Ba3SrCa4 (Pmn2_1)
functional: r2SCAN
shortest Ca–Ca bond length: 4.04 Å
first-neighbor distance r(Ba–Ca): 4.10 Å
first-neighbor distance r(Sr–Ca): 4.10 Å

MnAl5 (P-62m)
functional: r2SCAN
shortest Al–Al bond length: 2.64 Å
first-neighbor distance r(Mn–Al): 2.74 Å

Mn4CuAlC2 (P-6m2)
functional: r2SCAN
first-neighbor distance r(Mn–C): 1.97 Å
first-neighbor distance r(Mn–Cu): 2.62 Å
first-neighbor distance r(Mn–Al): 2.67 Å

Cs2CrVS4 (Fddd)
functional: r²SCAN+rVV10
first-neighbor distance r(V–S): 2.21 Å
first-neighbor distance r(Cr–S): 2.34 Å
first-neighbor distance r(Cs–S): 3.54 Å